Computed values

Compound  Theory  Remark  Activation energy for adatom hopping in the second easiest direction [eV]
single silver atom on the (100) face of molybdenum  GGA-PBEsol  the same calculation in r2SCAN+rVV10 missed its lab check on barriers; a lower route may have been missed  0.526